Calculated properties

Q: What does DFT (PBEsol) give for ordered In0.5Ga0.5P0.5As0.5 in I212121, No. 24 (under uniaxial strain of -1.5% in the [010] direction)?
A: The hole effective mass mh* harmonically averaged over directions is 0.072 m_0, the E(ε) − E(0) is 1.131 meV atom⁻¹ and the σ (uniaxial, tension positive) is -0.959 GPa.

Task: estimate the DFT (PBEsol) result for InCrO3 in Pnma (remark: not the ground state).
Answer: atomic volume 10.4 Å³ per atom

Q: What does DFT (r2SCAN) give for Co3Au in Pm-3m, No. 221?
A: The bulk modulus B is 182 GPa.

Q: What does rev-vdW-DF2 give for ordered W0.25Mo0.75S2 in Pmm2, No. 25 (ε_biax = -0.75% in the (010) plane)?
A: The hole effective mass mh* harmonically averaged over directions is 0.796 m_0, the E(ε) − E(0) is 1.951 meV atom⁻¹ and the average in-plane stress (tensile positive) is -2.151 GPa.

Q: What does WC give for Ta4WC5 in R-3m, No. 166?
A: The density of states within about 0.2 eV of the Fermi energy is 0.348 states/eV per atom.

Task: estimate the optB88-vdW result for ordered Mg0.75Zn0.25O in P4/mmm, No. 123.
Answer: Hill-averaged shear modulus GH 110.5 GPa, Hill-averaged Young's modulus 267.3 GPa, relative total energy (R-3m phase taken as zero) -2.77 meV atom⁻¹, Poisson's ratio from the Hill-averaged bulk and shear moduli 0.209 and polycrystalline P-wave velocity 8.351 km/s

Task: estimate the DFT (r2SCAN) result for B2 CoFe in Pm-3m, No. 221 (remark: doubtful: it includes the strain energy of another functional's geometry).
Answer: relative total energy (C2/m phase taken as zero) -88.12 meV atom⁻¹

Task: estimate the DFT (PBE) result for ordered ScIn0.5Ga0.5O3 in Cm, No. 8 (Cm ordering, 57% unlike pairs) (remark: doubtful: the cells may differ in a second way, such as a distortion that only some of them made, so their differences needn't come from the stated change).
Answer: calculated bandgap 2.67 eV

Task: estimate the DFT (r2SCAN) result for cubic CaVO3 (external pressure of 9 GPa).
Answer: atomic volume 10.4 Å³ per atom

Task: estimate the DFT (PBE) result for NiAuPb4 in I422, No. 97.
Answer: density of states within about 0.2 eV of the Fermi energy 0.560 states/eV per atom

Task: estimate the DFT (PBE) result for PbCaZr2O6 in P4/mmm, No. 123.
Answer: calculated bandgap 3.16 eV

Task: estimate the DFT (LDA) result for BeMg3Hg3S7 in R3m, No. 160.
Answer: calculated minimum direct energy gap 0.536 eV